DFT results

[BEEF-vdW] cubic Laves phase Cr2Nb, silver atom occupying a niobium lattice site, substituted fraction x = 1/8: average DOS within approximately ±0.4 eV of the Fermi level = 1.005 states/eV per atom
[GGA-PBEsol] L12 Rh3Zr: average DOS within approximately ±0.4 eV of the Fermi level = 0.923 states/eV per atom
[DFT-LDA] A15 Ti3Ir (space group Pm-3n), Rh substituting for Ir, 1 in 8: average DOS within approximately ±0.4 eV of the Fermi level = 1.387 states/eV per atom
[HSE06 hybrid DFT] Zr3Co2Si4 (space group C2/m): average DOS within approximately ±0.4 eV of the Fermi level = 0.401 states/eV per atom
[DFT-LDA] Ga12ZrSc3 (space group P4/mmm): average DOS within approximately ±0.4 eV of the Fermi level = 0.369 states/eV per atom
[mBEEF] PtCuCaGe2 (space group I-4m2), hafnium atom occupying a calcium lattice site, substituted fraction x = 1/5: average DOS within approximately ±0.4 eV of the Fermi level = 0.413 states/eV per atom
[r²SCAN+SOC] GaPt6Ti (space group P4/mmm), neutral gallium on the platinum site (next to 2 Ga, 8 Pt and 2 Ti), supercell of 32 atoms: average DOS within approximately ±0.4 eV of the Fermi level = 0.341 states/eV per atom
[GGA-PBEsol] Fe4Ti3P4 (space group Immm), manganese atom occupying a titanium lattice site (6-fold site), substituted fraction x = 1/9: average DOS within approximately ±0.4 eV of the Fermi level = 0.751 states/eV per atom, spin polarization ratio near the Fermi energy = 4.94 %, net spin magnetic moment per cell = 1.663 μ_B, largest atomic spin magnetic moment = 2.921 μ_B
[r²SCAN+rVV10] Cu3Pd13 (space group Amm2): average DOS within approximately ±0.4 eV of the Fermi level = 1.388 states/eV per atom
[SOGGA] Al6Rh2CoRu3 (space group Cmmm), platinum atom occupying a cobalt lattice site, substituted fraction x = 1/4: average DOS within approximately ±0.4 eV of the Fermi level = 0.472 states/eV per atom
[HSE06 hybrid DFT] RhSrGeSi2 (space group I4mm), neutral germanium vacancy defect, supercell of 25 atoms: average DOS within approximately ±0.4 eV of the Fermi level = 0.337 states/eV per atom
[MS0] PbO2 (space group Pnma), Hf substituting for Pb, 1 in 8 (remark: doubtful: the average over energy may be far from the value at the Fermi level itself, and can even change the other way): average DOS within approximately ±0.4 eV of the Fermi level = 0.373 states/eV per atom